{"formula": "In2PSb", "sg": "R3m", "case": "+1.5% uniaxial strain along [0001], other dimensions held", "xc": "CHGNet 0.3.0 (machine-learned potential)", "energy relative to the unstrained structure [meV/atom]": 1.517, "stress along the uniaxial loading direction (positive for tension) [GPa]": 0.999}
{"formula": "Al5GaP6", "sg": "P31m", "case": "-0.8% biaxial strain in the (0001) plane", "xc": "GGA-PBE", "energy relative to the unstrained structure [meV/atom]": 1.567, "⟨σ_∥⟩ (tension positive) [GPa]": -1.522}
{"formula": "CrMoN2", "sg": "R-3m", "xc": "GGA-PBEsol", "remark": "not the ground state", "average volume per atom [Å3/atom]": 9.2}
{"formula": "TaAs", "sg": "I41md", "xc": "BLYP", "Hill-averaged shear modulus G_H [GPa]": 76.07, "Hill-averaged Young's modulus [GPa]": 195.2, "elastic stiffness constant C11 [GPa]": 246.1, "elastic stiffness constant C12 [GPa]": 126.4, "elastic stiffness constant C13 [GPa]": 103.1, "elastic stiffness constant C33 [GPa]": 204.3}
{"formula": "InGaAlP3", "sg": "P3m1", "xc": "RPBE+SOC", "calculated band gap [eV]": 1.08}
{"formula": "NbSnS₄", "sg": "P6̄m2", "xc": "optB88-vdW", "DOS near E_F (about ±0.2 eV) [states/eV per atom]": 0.597}
{"formula": "Ga₃AlP₂Sb₂", "sg": "Pmm2", "xc": "PET-OMAD-S (machine-learned potential)", "Hill-averaged shear modulus G_H [GPa]": 34.12, "Hill-averaged Young's modulus [GPa]": 86.54}
{"formula": "RuCuGa₄", "sg": "Pmmm", "xc": "GGA-PBE", "DOS near E_F (about ±0.2 eV) [states/eV per atom]": 0.350}
{"formula": "CdZn₂S₃", "sg": "I4̄m2", "case": "ε_biax = -1% in the (001) plane", "xc": "PET-OMat-S (machine-learned potential)", "energy relative to the unstrained structure [meV/atom]": 1.034, "⟨σ_∥⟩ (tension positive) [GPa]": -0.760}
{"formula": "YHf₂Zr", "sg": "Pmm2", "case": "under uniaxial strain of +1.2% in the [001] direction", "xc": "PW91", "DOS near E_F (about ±0.2 eV) [states/eV per atom]": 0.832, "average electron speed at the Fermi level [10⁵ m/s]": 2.812}
{"formula": "Fe₇CoNi₆", "sg": "P4/mmm", "case": "under uniaxial strain of +2.4% in the [001] direction", "xc": "r²SCAN", "net spin moment [μ_B/atom]": 1.79}
{"formula": "B₂NSb", "sg": "Amm2", "xc": "r2SCAN+D3(BJ)", "ΔE_f [eV per atom]": 0.58}
{"formula": "ZrTiNi₂Si₄", "sg": "Pm", "case": "ε_biax = +4.5% in the (010) plane", "xc": "GGA-PBEsol", "DOS near E_F (about ±0.2 eV) [states/eV per atom]": 0.364}
{"formula": "MoSeTe", "sg": "P6̄m2", "case": "ε_biax = -1% in the (0001) plane", "xc": "PBE0@PBE", "calculated band gap [eV]": 1.60}
{"formula": "Co3Ni3PdZn", "sg": "P4mm", "case": "-0.5% biaxial strain in the (110) plane", "xc": "CHGNet 0.3.0 (machine-learned potential)", "average volume per atom [Å3/atom]": 11.8}
{"formula": "Ba₂LaCu₃O₇", "sg": "Pmmm", "case": "ε_biax = +0.8% in the (001) plane", "xc": "GGA-PBEsol", "average volume per atom [Å3/atom]": 13.6}
{"formula": "CaSnZr₂Se₆", "sg": "P4/mmm", "xc": "GGA-PBEsol", "calculated band gap [eV]": 0.00}
{"formula": "Nb₃W₃C₄", "sg": "P4mm", "case": "under 2.5 GPa", "xc": "r²SCAN", "DOS near E_F (about ±0.2 eV) [states/eV per atom]": 0.379}
{"formula": "Mn₅Pt₃Ni₂", "sg": "P4/mmm", "xc": "GGA-PBEsol", "net spin moment [μ_B/atom]": 2.14}
{"formula": "A15 Ti₃Pt", "case": "under uniaxial strain of +1.5% in the [111] direction", "xc": "PET-OMat-S (machine-learned potential)", "energy relative to the unstrained structure [meV/atom]": 1.546, "stress along the uniaxial loading direction (positive for tension) [GPa]": 2.152}
{"formula": "TaW₃O₈", "sg": "Pmmm", "case": "under biaxial strain of -2.25% in the (100) plane, other dimensions fixed", "xc": "revTPSS", "DOS near E_F (about ±0.4 eV) [states/eV per atom]": 0.386}
{"formula": "TiNb₃C₂N₂", "sg": "P6̄m2", "xc": "MACE-MPA-0 (machine-learned potential)", "average volume per atom [Å3/atom]": 10.8}
{"formula": "Na2CoSnO4", "sg": "C2/m", "xc": "GGA-PBE", "average volume per atom [Å3/atom]": 11.8}
{"formula": "GeBiInTe₄", "case": "2D sheet, -1% in-plane biaxial strain", "xc": "GGA-PBE", "remark": "doubtful", "CBM depth below vacuum [eV]": 4.45}